[ωB97M-V//r²SCAN+rVV10] HBr on the 2×1 Si(100) surface, each dimer half OH- and half H-terminated, with the OH ends all on one side of the row, coverage 0.85 per nm², reacted: split into Br (unbound) and H (on O), 1 Br-H bond opened (remark: not checked against measurements; other products may be lower): reactive adsorption energy relative to the gas-phase molecule (negative = exothermic) = -0.44 eV